Simulation summary

## In3PAs2 [Imm2], (100) surface, 6.4 Å film
vdW-DF-C09 results
electron affinity: 4.47 eV

## InAl2P2Sb [I-4m2], (100) surface, 6.2 Å film
sX-LDA results
electron affinity: 4.99 eV

## Cs2SnBr4I2 [I4/mmm], (100) surface, 4.0 Å film
HISS results
electron affinity: 4.29 eV

## MgCd4S3Se2 [R3m], (11-20) surface, 8.3 Å film
MS0 results
electron affinity: 3.91 eV

## Ag2HgI4 [I-42m], (101) surface, 11.3 Å film
GAM results
electron affinity: 4.09 eV

## tetragonal aluminum zirconium tantalum oxide (AlZrTaO₆) [P4₂nm], (100) face, t_film = 7.0 Å
MS0 results
electron affinity: 4.30 eV

## rhombohedral lithium gold hydride (LiAuH₂) [R3̄m], (112̄0) face, t_film = 11.0 Å
sX-LDA results
electron affinity: 3.70 eV

## orthorhombic At [Cmce], isolated sheet, 2-layer
MGGAC results
electron affinity: 4.63 eV

## Hf₂PtS₃Se₃, isolated sheet
DFT-HSE06 results
electron affinity: 4.52 eV

## tetragonal ordered Mg₀.₂Cd₀.₄Hg₀.₄S(100) surface [I4̄m2], t_film = 6.2 Å
r2SCAN+D4 results
electron affinity: 4.27 eV

## orthorhombic ScOBr [Pmmn], isolated sheet, 2-layer
HSE06+D3(BJ) results
electron affinity: 3.27 eV

## monoclinic SnZnGe₂O₆(010) surface [C2/c], t_film = 10.2 Å
DFT-PBEsol results
electron affinity: 4.18 eV

## rhombohedral ordered Hg₀.₇₅Zn₀.₂₅Se₀.₅Te₀.₅(112̄0) surface [R3m], t_film = 11.0 Å
DFT-r2SCAN results
electron affinity: 4.50 eV

## rhombohedral ordered Cd₀.₆Zn₀.₄S₀.₄Te₀.₆(112̄0) surface [R3m], t_film = 8.5 Å
DFT-r2SCAN results
electron affinity: 3.74 eV

## tetragonal copper chromium selenide (Cu₂CrSe₄) [I4̄2m], isolated sheet, 3-layer
HISS results
electron affinity: 4.46 eV

## monoclinic barium strontium platinum oxide (BaSrPtO₃) [C2/m], (100) face, t_film = 12.9 Å
DFT-PBEsol results
electron affinity: 1.58 eV

## monoclinic Zr₂TiS₃Se₃ [Cm], isolated sheet, 1 ML
HSEsol results
electron affinity: 5.30 eV

## monoclinic magnesium tungsten oxide (Mg₃WO₆) [P2₁/c], (001) face, t_film = 11.3 Å
DFT-HSE06 results
electron affinity: 2.22 eV

## ordered InTe₀.₅Se₀.₅, neutral Te antisite on the Se site in a sheet, periodic cell with 36 atoms
DFT-r2SCAN results
remark: doubtful
electron affinity: 4.28 eV

## K2Na2HgAs2 [R-3m], (11-20) surface, 13.3 Å film
DFT-HSE06 results
electron affinity: 2.48 eV

## CaCuAs [P-62m], (10-10) surface, 11.7 Å film
DFT-r2SCAN results
electron affinity: 2.28 eV

## tetragonal Cd₂HgSSe₂(100) surface [I4̄m2], t_film = 4.3 Å
DFT-r2SCAN results
electron affinity: 3.86 eV

## orthorhombic barium strontium silicide (BaSrSi) [Pnma], (100) face, t_film = 16.8 Å
BLYP results
electron affinity: 1.61 eV

## monoclinic ordered MoS₁.₅Te₀.₅ [P2/m], isolated sheet, 2-layer
N12-SX results
electron affinity: 3.21 eV